First-principles data

## monoclinic Cs₃TlV₂O₆F₂ (space group No. 5)
HSE06 hybrid DFT results
calculated smallest valence-to-conduction band separation at the same k-point: 4.81 eV

## α-sodium thioantimonate
HSE06 hybrid DFT results
calculated smallest valence-to-conduction band separation at the same k-point: 3.10 eV

## RbBaNiF7 (space group Cc)
r2SCAN+U results
calculated smallest valence-to-conduction band separation at the same k-point: 1.20 eV

## TaSBr (space group P-3m1)
HSE06+D3 results
calculated smallest valence-to-conduction band separation at the same k-point: 1.22 eV
ρ: 8.32 g/cm³
energy above the lowest-energy combination of other phases: 104 meV/atom

## trigonal Pb(IO₃)₂ (lead(II) iodate) (space group No. 147)
HSE06 hybrid DFT results
calculated smallest valence-to-conduction band separation at the same k-point: 4.65 eV

## LiCaH3 (space group Pm-3m)
HSE06 hybrid DFT results
calculated smallest valence-to-conduction band separation at the same k-point: 3.57 eV

## Ba2SiTe4 (space group P21/m)
HSE06 hybrid DFT results
calculated smallest valence-to-conduction band separation at the same k-point: 1.83 eV

## ilmenite-type ZnTiO3 (space group R-3)
HSE06 hybrid DFT results
calculated smallest valence-to-conduction band separation at the same k-point: 4.79 eV
observed: band gap = 3.1 eV

## Ac6O8(O2) (space group P-1)
r2SCAN meta-GGA results
calculated smallest valence-to-conduction band separation at the same k-point: 3.70 eV

## monoclinic K₂Bi₃F₁₁ (space group No. 8)
r2SCAN meta-GGA results
calculated smallest valence-to-conduction band separation at the same k-point: 5.24 eV

## tetragonal ZnSiSb₂ (space group No. 122)
HSE06 hybrid DFT results
calculated smallest valence-to-conduction band separation at the same k-point: 1.30 eV

## tetragonal CdTh(AsO₄)₂ (space group No. 119)
HSE06 hybrid DFT results
calculated smallest valence-to-conduction band separation at the same k-point: 5.19 eV

## Th2COSe (space group P63mc)
HSE06 hybrid DFT results
calculated smallest valence-to-conduction band separation at the same k-point: 2.18 eV

## rhombohedral CuBe₂O₂F (space group No. 166)
r2SCAN meta-GGA results
calculated smallest valence-to-conduction band separation at the same k-point: 2.55 eV

## trigonal Be₂AsI (space group No. 164)
HSE06+D3 results
calculated smallest valence-to-conduction band separation at the same k-point: 1.71 eV
ρ: 4.56 g/cm³
energy above the lowest-energy combination of other phases: 146 meV/atom

## triclinic YPS₄ (yttrium thiophosphate) (space group No. 2)
HSE06 hybrid DFT results
calculated smallest valence-to-conduction band separation at the same k-point: 3.15 eV

## RhBr3 (space group C2/m)
HSE06 hybrid DFT results
calculated smallest valence-to-conduction band separation at the same k-point: 2.64 eV

## tetragonal ZnAsO₂Cl (space group No. 99)
HSE06 hybrid DFT results
calculated smallest valence-to-conduction band separation at the same k-point: 3.50 eV

## orthorhombic Rb₂S (rubidium sulphide) (space group No. 62)
HSE06 hybrid DFT results
calculated smallest valence-to-conduction band separation at the same k-point: 3.12 eV

## NaGaSiTe4 (space group I-4)
HSE06 hybrid DFT results
calculated smallest valence-to-conduction band separation at the same k-point: 1.19 eV

## rhombohedral TlScS₂ (space group No. 166)
HSE06 hybrid DFT results
calculated smallest valence-to-conduction band separation at the same k-point: 2.56 eV

## trigonal Ac₂TeS₂ (space group No. 164)
HSE06 hybrid DFT results
calculated smallest valence-to-conduction band separation at the same k-point: 3.39 eV

## rhombohedral Ca₃S₂F₂ (space group No. 166)
r2SCAN meta-GGA results
calculated smallest valence-to-conduction band separation at the same k-point: 4.06 eV

## trigonal LaPdSbO₆ (space group No. 149)
HSE06 hybrid DFT results
calculated smallest valence-to-conduction band separation at the same k-point: 3.60 eV

## monoclinic Ra₃Sc₂O₆ (space group No. 7)
HSE06 hybrid DFT results
calculated smallest valence-to-conduction band separation at the same k-point: 3.39 eV

## cubic Cd₂V₂O₇ (cadmium pyrovanadate) (space group No. 227)
HSE06 hybrid DFT results
calculated smallest valence-to-conduction band separation at the same k-point: 2.73 eV

## tetragonal Ba₄ZnN₃F (space group No. 107)
HSE06 hybrid DFT results
calculated smallest valence-to-conduction band separation at the same k-point: 0.99 eV

## monoclinic NiHfF₈ (space group No. 12)
HSE06 hybrid DFT results
calculated smallest valence-to-conduction band separation at the same k-point: 2.46 eV

## Al2CO (space group P-4m2)
HSE06+D3 results
calculated smallest valence-to-conduction band separation at the same k-point: 2.38 eV
ρ: 3.16 g/cm³
observed: Al2CO (wurtzite, P63mc): density = 3.09 g/cm³ (X-ray density)

## orthorhombic SrMgHfO₄ (space group No. 26)
r2SCAN meta-GGA results
calculated smallest valence-to-conduction band separation at the same k-point: 3.74 eV

## tetragonal CsLaBe₄N₄ (space group No. 125)
HSE06 hybrid DFT results
calculated smallest valence-to-conduction band separation at the same k-point: 2.39 eV

## cubic PZO
HSE06 hybrid DFT results
calculated smallest valence-to-conduction band separation at the same k-point: 3.48 eV